First-principles data

Formula & Symmetry & System & Functional & Result \\
\hline
monoclinic InNbO₄ & - & sheared by +3% between the [100] and [010] axes & PET-MAD-S 1.6 (machine-learned potential) & minimum optical phonon frequency ω_min at the Γ point (imaginary modes negative) 114.7 1/cm \\
Ca2CdIn & P4/mmm & - & LAK & computed band gap E_g 0.00 eV \\
YZr2Cu & P4mm & - & DFT-PBEsol & mean density of states in a window of roughly ±0.2 eV centred on E_F 1.012 states/eV per atom; Fermi velocity averaged over the Fermi surface 2.522 10⁵ m/s; G_VRH 38.63 GPa; Young's modulus E in the Hill approximation 100.0 GPa; elastic stiffness constant C11 136.1 GPa; elastic stiffness constant C12 44.46 GPa \\
ClF & P2₁/c & pressurized to 1.5 GPa & r²SCAN+D3(BJ) & minimum optical phonon frequency ω_min at the Γ point (imaginary modes negative) 68.29 1/cm \\